DFT (r2SCAN) run on Al5CoCuLa (Imm2, no. 44) finished: Cu 3d orbital occupancy per atom = 9.7, barycentre of the filled part of the Cu 3d band referenced to the Fermi energy = -4.22 eV, Al 3p orbital occupancy per atom = 2.2, barycentre of the filled part of the Al 3p band referenced to the Fermi energy = -3.49 eV
DFT (r2SCAN) run on YAgAu (P4/nmm) finished: Y 4d orbital occupancy per atom = 2.3, barycentre of the filled part of the Y 4d band referenced to the Fermi energy = -2.66 eV, Ag 4d orbital occupancy per atom = 9.8, barycentre of the filled part of the Ag 4d band referenced to the Fermi energy = -5.12 eV, Au 5d orbital occupancy per atom = 9.6, barycentre of the filled part of the Au 5d band referenced to the Fermi energy = -4.94 eV
DFT (r2SCAN) run on Hf6PdSb2 (P-62m, no. 189) finished: Sb 5p orbital occupancy per atom = 3.6, barycentre of the filled part of the Sb 5p band referenced to the Fermi energy = -4.02 eV
r2SCAN+rVV10 run on LaTe4Y3 (Cmmm, no. 65) finished: Te 5p orbital occupancy per atom = 4.5, barycentre of the filled part of the Te 5p band referenced to the Fermi energy = -4.53 eV
DFT (r2SCAN) run on Y3Co4Ge4 (Immm) finished: Y 4d orbital occupancy per atom = 2.1, barycentre of the filled part of the Y 4d band referenced to the Fermi energy = -2.54 eV, Co 3d orbital occupancy per atom = 7.9, barycentre of the filled part of the Co 3d band referenced to the Fermi energy = -1.77 eV, Ge 4s orbital occupancy per atom = 1.4, barycentre of the filled part of the Ge 4s band referenced to the Fermi energy = -9.19 eV
DFT (r2SCAN) run on La2MgPt3Si4 (P-4m2, no. 115) finished: La 5d orbital occupancy per atom = 2.3, barycentre of the filled part of the La 5d band referenced to the Fermi energy = -2.76 eV, La 4f orbital occupancy per atom = 0.2, barycentre of the filled part of the La 4f band referenced to the Fermi energy = -1.97 eV, Pt 5d orbital occupancy per atom = 8.9, barycentre of the filled part of the Pt 5d band referenced to the Fermi energy = -4.14 eV
r2SCAN+rVV10 run on C6H2BrClI2 (P21) finished: C 2p orbital occupancy per atom = 3.0, H 1s orbital occupancy per atom = 0.6, normalized first moment of the occupied H 1s projected density of states about the VBM = -6.11 eV, I 5p orbital occupancy per atom = 4.9, normalized first moment of the occupied I 5p projected density of states about the VBM = -1.84 eV, Br 4p orbital occupancy per atom = 5.0
DFT (r2SCAN) run on Ba5Mg6Sr (Immm, no. 71) finished: Ba 5p orbital occupancy per atom = 6.0, barycentre of the filled part of the Ba 5p band referenced to the Fermi energy = -14.22 eV
DFT (r2SCAN) run on Rh2Cm5O12 (C2/m, no. 12) finished: Rh 4d orbital occupancy per atom = 7.0, barycentre of the filled part of the Rh 4d band referenced to the Fermi energy = -3.58 eV, occupation number n_6d per Cm atom = 1.2, centre of gravity of the filled curium 6d states with respect to the Fermi energy = -3.69 eV, occupation number n_5f per Cm atom = 7.0, centre of gravity of the filled curium 5f states with respect to the Fermi energy = -1.58 eV
DFT (r2SCAN) run on NbVGa2 (P4/mmm) finished: Ga 4p orbital occupancy per atom = 2.3, barycentre of the filled part of the Ga 4p band referenced to the Fermi energy = -3.95 eV
DFT (r2SCAN) run on PdSrZn6 (P4/mmm, no. 123) finished: Pd 4d orbital occupancy per atom = 9.6, barycentre of the filled part of the Pd 4d band referenced to the Fermi energy = -3.28 eV, Zn 3d orbital occupancy per atom = 10, barycentre of the filled part of the Zn 3d band referenced to the Fermi energy = -7.39 eV
DFT (r2SCAN) run on Cs2F8Mg3 (C2/m, no. 12) finished: Cs 5p orbital occupancy per atom = 5.9, normalized first moment of the occupied Cs 5p projected density of states about the VBM = -4.65 eV, F 2p orbital occupancy per atom = 5.8, normalized first moment of the occupied F 2p projected density of states about the VBM = -1.23 eV
r2SCAN+U run on NiHfTeO6 (P-31c) finished: Ni 3d orbital occupancy per atom = 8.2, normalized first moment of the occupied Ni 3d projected density of states about the VBM = -2.67 eV, Hf 5d orbital occupancy per atom = 1.6, normalized first moment of the occupied Hf 5d projected density of states about the VBM = -3.39 eV, Te 5s orbital occupancy per atom = 0.7, normalized first moment of the occupied Te 5s projected density of states about the VBM = -9.36 eV
DFT (r2SCAN) run on Ba2CuAu (Pmc21) finished: Ba 5p orbital occupancy per atom = 6.0, barycentre of the filled part of the Ba 5p band referenced to the Fermi energy = -14.35 eV, Cu 3d orbital occupancy per atom = 9.9, barycentre of the filled part of the Cu 3d band referenced to the Fermi energy = -2.71 eV, Au 5d orbital occupancy per atom = 9.8, barycentre of the filled part of the Au 5d band referenced to the Fermi energy = -4.78 eV
r2SCAN+rVV10 run on C19H15NO3S (P-1, no. 2) finished: C 2p orbital occupancy per atom = 2.7, normalized first moment of the occupied C 2p projected density of states about the VBM = -5.25 eV, H 1s orbital occupancy per atom = 0.7, normalized first moment of the occupied H 1s projected density of states about the VBM = -5.98 eV, O 2p orbital occupancy per atom = 4.5, normalized first moment of the occupied O 2p projected density of states about the VBM = -4.15 eV
DFT (r2SCAN) run on Al5Pd4Ru (P4/mmm, no. 123) finished: Ru 4d orbital occupancy per atom = 7.7, barycentre of the filled part of the Ru 4d band referenced to the Fermi energy = -2.51 eV, Pd 4d orbital occupancy per atom = 9.4, barycentre of the filled part of the Pd 4d band referenced to the Fermi energy = -4.12 eV, Al 3p orbital occupancy per atom = 2.1, barycentre of the filled part of the Al 3p band referenced to the Fermi energy = -4.31 eV
DFT (r2SCAN) run on Au3InY2 (Fmmm, no. 69) finished: Y 4d orbital occupancy per atom = 2.1, barycentre of the filled part of the Y 4d band referenced to the Fermi energy = -2.52 eV, Au 5d orbital occupancy per atom = 9.6, barycentre of the filled part of the Au 5d band referenced to the Fermi energy = -4.70 eV, In 5s orbital occupancy per atom = 1.3, barycentre of the filled part of the In 5s band referenced to the Fermi energy = -6.06 eV
r2SCAN+rVV10 run on CsSb2Cl7 (P-1) finished: Cs 5p orbital occupancy per atom = 6.0, normalized first moment of the occupied Cs 5p projected density of states about the VBM = -6.30 eV, Sb 5s orbital occupancy per atom = 1.9, normalized first moment of the occupied Sb 5s projected density of states about the VBM = -6.97 eV, Sb 5p orbital occupancy per atom = 2.0, Cl 3p orbital occupancy per atom = 5.5
r2SCAN+rVV10 run on Br9Cs3Sn2Sr (P-3m1, no. 164) finished: Cs 5p orbital occupancy per atom = 6.0, normalized first moment of the occupied Cs 5p projected density of states about the VBM = -8.67 eV, Sn 5s orbital occupancy per atom = 1.9, normalized first moment of the occupied Sn 5s projected density of states about the VBM = -5.47 eV, Sn 5p orbital occupancy per atom = 1.5, Br 4p orbital occupancy per atom = 5.6
DFT (r2SCAN) run on WFeB2 (Amm2) finished: W 5d orbital occupancy per atom = 5.0, barycentre of the filled part of the W 5d band referenced to the Fermi energy = -4.18 eV, Fe 3d orbital occupancy per atom = 6.7, barycentre of the filled part of the Fe 3d band referenced to the Fermi energy = -3.24 eV, B 2p orbital occupancy per atom = 2.6, barycentre of the filled part of the B 2p band referenced to the Fermi energy = -5.81 eV
DFT (r2SCAN) run on CLa6NSn2 (Fm-3m, no. 225) finished: Sn 5p orbital occupancy per atom = 3.0, barycentre of the filled part of the Sn 5p band referenced to the Fermi energy = -1.90 eV, C 2p orbital occupancy per atom = 3.0, barycentre of the filled part of the C 2p band referenced to the Fermi energy = -1.80 eV, N 2p orbital occupancy per atom = 3.9, barycentre of the filled part of the N 2p band referenced to the Fermi energy = -3.17 eV
r2SCAN+rVV10 run on K2NaGaP2 (Ibam) finished: K 3p orbital occupancy per atom = 6.0, normalized first moment of the occupied K 3p projected density of states about the VBM = -14.46 eV, Ga 4s orbital occupancy per atom = 1.0, normalized first moment of the occupied Ga 4s projected density of states about the VBM = -6.46 eV, Ga 4p orbital occupancy per atom = 2.0, P 3p orbital occupancy per atom = 4.3
DFT (r2SCAN) run on Ce2NiPuS5 (Cmc21) finished: Ce 5d orbital occupancy per atom = 1.8, Ce 4f orbital occupancy per atom = 1.2, barycentre of the filled part of the Ce 4f band referenced to the Fermi energy = -0.46 eV, Ni 3d orbital occupancy per atom = 8.7, barycentre of the filled part of the Ni 3d band referenced to the Fermi energy = -1.84 eV, Pu 6d orbital occupancy per atom = 2.2
DFT (r2SCAN) run on BaGaMgPt2 (I-4m2, no. 119) finished: Ga 4p orbital occupancy per atom = 2.4, barycentre of the filled part of the Ga 4p band referenced to the Fermi energy = -3.38 eV